formula, symmetry, case, functional, remark, result
Pt7Ni2, P-31m, spins ferromagnetic, LDA, -, density of states within about 0.4 eV of the Fermi level 1.537 states/eV per atom; spin polarisation near the Fermi level -22.17 %; largest spin moment on one atom 0.720 μB
TaPt3Se8, C2/m, -, r2SCAN+rVV10, -, density of states within about 0.4 eV of the Fermi level 0.262 states/eV per atom
Hf2ZrPd4Ge2Si2, Immm, -, WC, -, density of states within about 0.4 eV of the Fermi level 0.331 states/eV per atom
Mg4Ag2Au4InGa, P2/m, -, PBEsol, -, density of states within about 0.4 eV of the Fermi level 0.253 states/eV per atom
Cu4Al, P2_13, +2% biaxial strain in the (110) plane, r2SCAN, doubtful, density of states within about 0.4 eV of the Fermi level 0.287 states/eV per atom
ZrW2PtS8, P3m1, -, rev-vdW-DF2, -, density of states within about 0.4 eV of the Fermi level 0.289 states/eV per atom
WMnFeGa, P4_222, at 10 GPa, r2SCAN, -, density of states within about 0.4 eV of the Fermi level 0.393 states/eV per atom
Hf4GaO8, F-43m, "-1.5% biaxial strain in the (001) plane, other dimensions held", LDA, -, density of states within about 0.4 eV of the Fermi level 0.217 states/eV per atom
Cu2CdGeS4, Ama2, -, PBEsol+D3(BJ), -, density of states within about 0.4 eV of the Fermi level 0.388 states/eV per atom
Pt4Ni3, R3, spins ferromagnetic, PBEsol, -, density of states within about 0.4 eV of the Fermi level 1.503 states/eV per atom; spin polarisation near the Fermi level -35.21 %; largest spin moment on one atom 0.700 μB
FePbGe, P4_2/mcm, -, PBEsol, -, density of states within about 0.4 eV of the Fermi level 0.705 states/eV per atom; spin polarisation near the Fermi level -28.28 %; largest spin moment on one atom 1.857 μB; energy relative to the Ima2 order 17.53 meV/atom
V11Mo, Immm, +0.75% uniaxial strain along [010], r2SCAN, -, "density of states within about 0.4 eV of the Fermi level 1.482 states/eV per atom; energy relative to the unstrained cell 0.440 meV/atom; uniaxial stress, positive in tension 1.410 GPa"
PbRuO3, Pnma, at 8 GPa, PBEsol, -, density of states within about 0.4 eV of the Fermi level 0.701 states/eV per atom
In5AsAlP7, R3m, -, PBEsol, -, density of states within about 0.4 eV of the Fermi level 0.145 states/eV per atom
TiCoNiAl, F-43m, -, HISS, -, density of states within about 0.4 eV of the Fermi level 0.156 states/eV per atom; spin polarisation near the Fermi level 99.92 %
Ta2RhAuCo2Cd2, P-4m2, +1% biaxial strain in the (110) plane, PBEsol, -, "density of states within about 0.4 eV of the Fermi level 0.623 states/eV per atom; spin polarisation near the Fermi level 1.31 %; largest spin moment on one atom 1.039 μB; energy relative to the unstrained cell 2.918 meV/atom; mean in-plane stress, positive in tension 3.215 GPa"